DFT results

r2SCAN gives HfZrN2 in C2 a density of states within about 0.4 eV of the Fermi level of 0.294 states/eV per atom.

LDA predicts that ZrWSn2Se4S4 in C2/m has a volume of 23.6 Å³/atom.

r2SCAN+rVV10 predicts that WCO in C2/m has a computed band gap of 0.00 eV.

r2SCAN0 predicts that V6Na3N11 in P4bm has a computed band gap of 2.40 eV.

PBEsol gives Ta2N3 in P-3m1 a density of 13.11 g/cm³, a mean distance to the nearest neighbour of 1.851 Å, a lattice constant a of 2.995 Å, a lattice constant c of 6.585 Å and a mean distance from the Ta site to its 6 nearest neighbours of 2.162 Å.

PBE+D3(BJ) gives MoWS3Se in P3m1 ((0001)-plane biaxial strain: +3%) a strain normal to the (0001) plane of -0.994 %.

PBEsol gives RhMnGe in P-62m (under uniaxial strain of -3% in the [1-100] direction, other dimensions fixed) a net magnetic moment of 1.26 μB/atom.

LDA predicts that Cd2RhMn in Fm-3m (at 3 GPa) has a density of states within about 0.2 eV of the Fermi level of 0.604 states/eV per atom, a mean Fermi velocity of 4.435 10⁵ m/s, a spin polarisation near the Fermi level of -31.28 % and a largest spin moment on one atom of 3.445 μB.